Calculated properties

With r2SCAN on HSE06 geometries, we obtain for the complex formed by N at the O position and Sn at the In position (N$_{O}$–Sn$_{In}$) in bixbyite indium sesquioxide in #206 (charge +1, spin 1/2, on the In site with 6 O at a mean 2.18 Å, about C1 symmetry, nucleus: O with 1 Sn at 2.11 Å and 3 In at 2.21 to 2.29 Å, 2.82 Å from the atom with the most spin) a ¹⁷O nuclear quadrupole coupling e²Qq/h of 2.65 MHz and an integrated spin magnetization in the atom's Voronoi volume of 0.043 electrons. With r2SCAN on HSE06 geometries, we obtain for the complex formed by F at the O position and W at the Hf position (F$_{O}$–W$_{Hf}$) in hafnium zirconate in #7 (polar orthorhombic phase, Hf and Zr in alternate (001) planes, charge +1, spin 1, on the O site with 2 Hf and 1 Zr at a mean 2.11 Å, about C1 symmetry, nucleus: O with 1 W at 2.06 Å, 1 Hf at 2.15 Å and 2 Zr at 2.18 to 2.29 Å, 2.06 Å from the atom with the most spin) a ¹⁷O nuclear quadrupole coupling e²Qq/h of -1.68 MHz and an integrated spin magnetization in the atom's Voronoi volume of 0.060 electrons.